## 2×1 reconstruction of the clean Si(001) surface, neutral Sn atom on Si's site, 2.36 nm² supercell
r2SCAN+rVV10 results
mean length of the Sn atom's bonds to the host (in the sixth atomic layer): 2.53 Å
mean length of the Sn atom's bonds to the host (in the ninth atomic layer): 2.53 Å